Computed values

| crystal | symmetry | case | method | remark | result | observed |
|---|---|---|---|---|---|---|
| Ba4 O9 Ta2 | P6₃/m | P substitutional on O (4-fold site), 1 in 18 | r²SCAN+rVV10 | - | substitution energy E_sub 5.3 eV | - |
| Cl2 Pt1 S2 | C2/m | free-standing 2D crystal, 2 layers | HSE06+D3 | - | E_vac − E_VBM 7.4 eV | - |
| Zr4Ti3N7 | P-1 | - | r2SCAN | - | N(E) within ~0.4 eV of E_F 0.375 states/eV per atom | - |
| Pd3Al | P4/mbm | - | r2SCAN | - | a 5.364 angstrom; c 4.053 angstrom | - |
| Co7 Cr1 Ta4 | C2 | middle pair | PBEsol | - | shortest Cr···Cr pair distance d_min 4.111 angstrom | - |
| Be1 P2 Rb4 | R3̄m | (112̄0) face, 11.5 Å film | r²SCAN+SOC | doubtful: it includes the strain energy of another functional's geometry | specific surface energy 0.3 J/m^2 | - |
| Ni8In2Bi | P4/mmm | neutral Ni vacancy (site 3 of 3), 44-atom cell | r2SCAN | - | N(E) within ~0.4 eV of E_F 0.936 states/eV per atom | - |
| Al1 As2 Ca2 Ga1 O2 | Cm | - | r2SCAN | - | electron band mass 0.30 m_0 | - |
| Co2 Mg1 Nb1 | Fm3̄m | (110) face, 8.4 Å film | LDA | - | N(E) within ~0.2 eV of E_F 0.933 states/eV per atom; largest local magnetic moment (spin contribution) 0.000 Bohr magnetons | - |
| Ba1 Pd5 | P6/mmm | - | r2SCAN | - | a 5.546 angstrom; c 4.363 angstrom | a = 5.54, c = 4.33 Å (CaCu5 type, X-ray powder diffraction) |
| Au2 Ta3 | I4/mmm | - | r²SCAN+SOC | - | volume 17 Å3/atom | - |
| Mo1 Nb1 S2 Se2 | Pm | As substitutional on Se (site 4 of 4), 1 in 8 | HSE06+D3(BJ) | doubtful: this method may have relaxed the cell to another structure than the given one | substitution energy E_sub 1.7 eV | - |